At the PET-OMAD-S (machine-learned potential) level, SrMg2N2 (11-20) in P-3m1 (slab thickness = 3.6 Å) shows a surface energy of 1.27 J/m². According to DFT-LDA, beta-GaAlO3 (100) (slab thickness = 6.0 Å) has an ionization potential of 7.53 eV. According to DFT-LDA, a film, in (001) orientation, of RbF (ca. 11 Å thick, outermost rubidium exchanged for silver) has an electron affinity of 5.13 eV. According to r2SCAN meta-GGA, ordered Si2.5Ge1.5C (010) in Cm (slab thickness = 3.5 Å) has an electron affinity of 4.41 eV. According to HSE06@PBE, a sheet of BiBr3 in C2/m (1 layer) has an ionization potential of 7.72 eV. According to RPBE, Mg2AsCl (11-20) in R3m (slab thickness = 4.4 Å) has an ionization potential of 5.36 eV. At the DFT (PBE) level, Ga3AsSb2 (100) in Imm2 (slab thickness = 4.3 Å) shows a surface energy of 0.37 J/m². At the PBE+D3(BJ) level, a two-dimensional crystal of NbMoS3Se in Cm (1 layer thick) shows a cleavage energy of 0.59 J/m².